Simulation summary

DFT-r2SCAN predicts that Ti₃Ru₂Pt (110) (space group P4/mmm, #123) (4.4 Å film) has a surface formation energy of 2.0 J m⁻².